First-principles data

Crystal; Symmetry; Theory; Result
CaMn2O5; Pmmn; PET-OMat-S (machine-learned potential); frequency of the lowest Γ-point optical mode (negative values denote imaginary frequencies) 89.78 cm^-1
TiCoGe2Si2; R3m; r2SCAN; "300 K lattice-scattering resistivity in the basal plane 25.83 micro-ohm cm; phonon-limited resistivity along the c axis at room temperature 21.29 micro-ohm cm; electron-phonon mass enhancement parameter λ 0.303; electron mean free path at room temperature 8.023 nm"